Simulation summary

When Si<sub>5</sub>C (P3m1) (under biaxial strain of -1.6% in the (0001) plane) is calculated with DFT (r2SCAN), the density of electronic states g(E) within roughly 0.2 eV on either side of the Fermi level is 0.101 states/eV per atom, the strain-induced change in total energy is 5.784 meV atom⁻¹ and the mean biaxial stress (tension positive) is -3.382 GPa.

We ran WC on YPd<sub>2</sub>Al (P6<sub>3</sub>/mmc) and found that its density of electronic states g(E) within roughly 0.2 eV on either side of the Fermi level is 0.569 states/eV per atom.

We ran vdW-DF2 on NiAuPb2 (P-3m1) and found that its density of electronic states g(E) within roughly 0.2 eV on either side of the Fermi level is 0.669 states/eV per atom and its mean Fermi speed is 6.172 10⁵ m/s.

We ran AM05 on Ta2AsP (Pmc21) (on the lattice of Mo2AsP) and found that its density of electronic states g(E) within roughly 0.2 eV on either side of the Fermi level is 0.240 states/eV per atom.

When SrAg<sub>2</sub>Ge<sub>2</sub> (I4/mmm) (cell parameters taken from SrNi<sub>2</sub>Ge<sub>2</sub>) is calculated with DFT (r2SCAN), the density of electronic states g(E) within roughly 0.2 eV on either side of the Fermi level is 0.236 states/eV per atom, the direction-averaged Drude plasma frequency is 5.745 eV, the intraband plasma frequency ω<sub>p</sub> (E ∥ ab) is 5.442 eV, the Drude plasma energy ħω_p along the c axis is 6.307 eV, the directionally averaged resistivity–mean free path product is 14.76 10⁻¹⁶ Ω m² and the ab-plane ρ × λ is 16.48 10⁻¹⁶ Ω m².

When NiAs-type RhBi (P6<sub>3</sub>/mmc) is calculated with DFT (r2SCAN), the density of electronic states g(E) within roughly 0.2 eV on either side of the Fermi level is 0.579 states/eV per atom and the mean Fermi speed is 6.677 10⁵ m/s.

We ran MS1 on BaAu<sub>2</sub>In (R-3m) and found that its density of electronic states g(E) within roughly 0.2 eV on either side of the Fermi level is 0.429 states/eV per atom and its mean Fermi speed is 7.560 10⁵ m/s.

We ran hybrid DFT (HSE06) on CuAlTe<sub>2</sub> (R-3m) and found that its density of electronic states g(E) within roughly 0.2 eV on either side of the Fermi level is 0.324 states/eV per atom and its mean Fermi speed is 5.796 10⁵ m/s.

When Ta8Al (I4/mmm) (+0.5% biaxial strain in the (001) plane) is calculated with r2SCAN+SOC, the density of electronic states g(E) within roughly 0.2 eV on either side of the Fermi level is 1.006 states/eV per atom, the strain-induced change in total energy is 0.683 meV atom⁻¹ and the mean biaxial stress (tension positive) is 0.953 GPa.

When hexagonal close-packed Pb (initial space group C2/m) is calculated with hybrid DFT (HSE06), the density of electronic states g(E) within roughly 0.2 eV on either side of the Fermi level is 0.463 states/eV per atom and the mean Fermi speed is 13.56 10⁵ m/s.

We ran r2SCAN-L on Ti<sub>4</sub>IrAu (P4/mmm) and found that its density of electronic states g(E) within roughly 0.2 eV on either side of the Fermi level is 0.494 states/eV per atom.

We ran hybrid DFT (HSE06) on RhPdZnAl (P4mm) (cell parameters taken from RhPdZnGa) and found that its density of electronic states g(E) within roughly 0.2 eV on either side of the Fermi level is 0.211 states/eV per atom and its mean Fermi speed is 8.167 10⁵ m/s.

We ran DFT (r2SCAN) on HgO (R3m) and found that its density of electronic states g(E) within roughly 0.2 eV on either side of the Fermi level is 0.075 states/eV per atom.

When MgPt<sub>2</sub>In (I4/mmm) (under biaxial strain of -3% in the (001) plane) is calculated with hybrid DFT (HSE06), the density of electronic states g(E) within roughly 0.2 eV on either side of the Fermi level is 0.174 states/eV per atom, the mean Fermi speed is 14.05 10⁵ m/s, the strain-induced change in total energy is 20.68 meV atom⁻¹ and the mean biaxial stress (tension positive) is -7.552 GPa.

We ran hybrid DFT (HSE06) on Nb<sub>2</sub>Cr<sub>3</sub>Mo (R-3m) (under biaxial strain of -1% in the (0001) plane) and found that its density of electronic states g(E) within roughly 0.2 eV on either side of the Fermi level is 0.556 states/eV per atom, its strain-induced change in total energy is 2.952 meV atom⁻¹ and its mean biaxial stress (tension positive) is -3.596 GPa.

When IrCoNi<sub>2</sub>Si<sub>2</sub> (P4mm) is calculated with DFT (r2SCAN), the density of electronic states g(E) within roughly 0.2 eV on either side of the Fermi level is 0.620 states/eV per atom, the spin polarization around the Fermi energy is -65.71 % and the maximum atom-resolved spin moment is 1.357 μB.

When CrFeCoGa (F-43m) (cell parameters taken from CrFeCoSi) is calculated with OFR2 (remark: doubtful), the density of electronic states g(E) within roughly 0.2 eV on either side of the Fermi level is 0.339 states/eV per atom, the mean Fermi speed is 1.871 10⁵ m/s, the spin polarization around the Fermi energy is 49.29 % and the maximum atom-resolved spin moment is 2.592 μB.

When CrRh (P4/mmm) is calculated with DFT (PBEsol), the density of electronic states g(E) within roughly 0.2 eV on either side of the Fermi level is 0.886 states/eV per atom, the mean Fermi speed is 4.290 10⁵ m/s, the G<sub>VRH</sub> is 166.8 GPa, the Hill Young's modulus E<sub>H</sub> is 420.3 GPa, the elastic stiffness c11 is 604.5 GPa and the elastic stiffness c12 is 80.70 GPa.

When WGe<sub>2</sub> (I4/mmm) (under biaxial strain of +2% in the (001) plane) is calculated with r2SCAN+rVV10, the density of electronic states g(E) within roughly 0.2 eV on either side of the Fermi level is 0.173 states/eV per atom, the mean Fermi speed is 4.421 10⁵ m/s, the strain-induced change in total energy is 15.81 meV atom⁻¹ and the mean biaxial stress (tension positive) is 8.204 GPa.

We ran DFT (r2SCAN) on Ni2B (I4/mcm) (-1.2% uniaxial strain along [001]) and found that its density of electronic states g(E) within roughly 0.2 eV on either side of the Fermi level is 0.592 states/eV per atom, its strain-induced change in total energy is 1.190 meV atom⁻¹ and its uniaxial normal stress (compression negative) is -3.694 GPa.

When ordered Mg<sub>0.5</sub>Cd<sub>1.5</sub>Pd (P6/mmm) is calculated with r2SCAN+SOC, the density of electronic states g(E) within roughly 0.2 eV on either side of the Fermi level is 0.377 states/eV per atom.

We ran HSE12s on MgLaCu<sub>2</sub> (Fm-3m) (under biaxial strain of +2.4% in the (111) plane) and found that its density of electronic states g(E) within roughly 0.2 eV on either side of the Fermi level is 0.758 states/eV per atom, its mean Fermi speed is 4.229 10⁵ m/s and its mean biaxial stress (tension positive) is 1.217 GPa.

When PtPdSi (F-43m) is calculated with DFT (LDA), the density of electronic states g(E) within roughly 0.2 eV on either side of the Fermi level is 0.456 states/eV per atom and the mean Fermi speed is 6.384 10⁵ m/s.

We ran DFT (PBEsol) on CaYPd<sub>2</sub> (P4/mmm) and found that its density of electronic states g(E) within roughly 0.2 eV on either side of the Fermi level is 0.484 states/eV per atom, its mean Fermi speed is 5.954 10⁵ m/s, its G<sub>VRH</sub> is 30.78 GPa, its Hill Young's modulus E<sub>H</sub> is 80.60 GPa, its elastic stiffness c11 is 113.9 GPa and its elastic stiffness c12 is 54.25 GPa.